[rev-vdW-DF2//r2SCAN+rVV10] SiOCH, modeled as methylated amorphous SiO₂ with 2.8 Si-CH₃ and 1.4 OH per nm², reaction [C8H17O3P]H* + Ru(EtCp)2 → [C8H17O3P]Ru(EtCp)* + EtCpH (Ru(EtCp)2 = bis(ethylcyclopentadienyl)ruthenium) at a full inhibitor layer of octylphosphonic acid (bound by OctPO3H2 + OH* → PC8H18O3* + H2O; 0.7 per nm²), slab cell with a surface area of 1.45 nm² (remark: not checked against measurements; one patch of a glass that a learned potential made; the separated products may be too high; the slab may have a lower form): energy of the separated products relative to the separated reactants = 1.90 eV